PBE run on CsGaS2-mC16 finished: shortest distance from S to its first shell of neighbours = 2.325 Å, longest distance from S to its first shell of neighbours = 2.326 Å
PET-MAD-S 1.6 (machine-learned potential) run on Au1 Sc1 Zn1 (space group P6_3/mmc, #194) finished: bulk modulus = 102 GPa
SCAN run on Sr2HfTiO6 (space group Pmm2), +3% shear strain between [010] and [100] (remark: doubtful) finished: hole mass (harmonic mean over directions) = 1.311 m_e
rSCAN run on ordered CdSe0.5Te0.5 (space group P3m1, #156) finished: volume = 31.8 Å³ per atom